DFT results

wurtzite-structure ZnO with 8.33% cation-site occupancy by indium and 4.17% charge-compensating metal-site vacancies, fully relaxed Zn42In4O48 supercell, one special quasi-random structure
functional: DFT (r2SCAN)
remark: not checked against measurements
ε_11^S (static, ⊥ c): 8.99
static dielectric tensor component ε_33 at fixed strain: 12.65

arsenic-substituted Al0.67Sc0.33N in the wurtzite structure at an anion-site concentration of 8.33%, fully relaxed Al32Sc16N44As4 supercell, one special quasi-random structure
functional: DFT-PBEsol
ε_11^S (static, ⊥ c): 11.62
static dielectric tensor component ε_33 at fixed strain: 15.16

wz-ZnS with a cation-site Cd concentration of 41.7%, fully relaxed Zn28Cd20S48 supercell, one special quasi-random structure
functional: DFT (LDA)
remark: not checked against measurements
ε_11^S (static, ⊥ c): 8.96
static dielectric tensor component ε_33 at fixed strain: 9.49
ε∞ (E ⊥ c): 6.24
electronic contribution-only relative permittivity ε_∞,33, 3 ∥ c: 6.37

wurtzite ZnS with Cd on 16.7% of the cation sites, stress-free, one quasi-random Zn40Cd8S48 cell
functional: r2SCAN+rVV10
remark: not checked against measurements
ε_11^S (static, ⊥ c): 8.33
static dielectric tensor component ε_33 at fixed strain: 8.82
ε∞ (E ⊥ c): 5.42
electronic contribution-only relative permittivity ε_∞,33, 3 ∥ c: 5.53

wurtzite GaN with Li on 4.17% of the cation sites and Ta on 4.17% of the cation sites, stress-free, one quasi-random Ga44Li2Ta2N48 cell
functional: DFT-PBEsol
remark: not checked against measurements
ε_11^S (static, ⊥ c): 10.62
static dielectric tensor component ε_33 at fixed strain: 12.10

wurtzite-structure ZnO with 4.17% cation-site occupancy by yttrium and 2.08% charge-compensating metal-site vacancies, fully relaxed Zn45Y2O48 supercell, one special quasi-random structure
functional: DFT (r2SCAN)
remark: not checked against measurements
ε_11^S (static, ⊥ c): 9.38
static dielectric tensor component ε_33 at fixed strain: 10.29

calcium- and silicon-codoped wurtzite GaN, with 8.33% and 8.33% of cation sites occupied, respectively, (0001) thin film under 0% biaxial strain, one quasirandom Ga40Ca4Si4N48 supercell
functional: DFT-PBEsol
remark: not checked against measurements
ε_11^S (static, ⊥ c): 10.68
static dielectric tensor component ε_33 at fixed strain: 11.70